## a regular Ge-Ge bond with added H and F near the interface of GeO2 on Ge(001), 1.1 Å into the Ge from interface 1
HSE06 hybrid DFT results
remark: one site in one model; not checked against measurements
passivation reaction energy (negative if exothermic) exchanging atoms with H2 molecules and F2 molecules (Fermi level at mid-gap of Ge): -2.73 eV
passivation reaction energy (negative if exothermic) from HF (Fermi level at mid-gap of Ge): 0.17 eV